Task: estimate the r²SCAN with HSE06 band edges result for a B_i center in ordered Ga0.75Al0.25P (P-43m) (ordered phase of the alloy, optimal growth conditions for incorporation, B chemical potential -0.2 eV relative to its elemental reference) (remark: a lower state may be missing; not checked against measurements).
Answer: defect formation energy ΔH_D,q (q = +3, E_F = E_V) 2.75 eV, defect formation energy ΔH_D,q (q = +2, E_F = E_V) 2.94 eV, defect formation energy ΔH_D,q (q = +1, E_F = E_V) 3.05 eV, defect formation energy ΔH_D,q (q = 0, E_F = E_V) 4.56 eV, defect formation energy ΔH_D,q (q = -1, E_F = E_V) 6.14 eV and defect formation energy ΔH_D,q (q = -2, E_F = E_V) 8.57 eV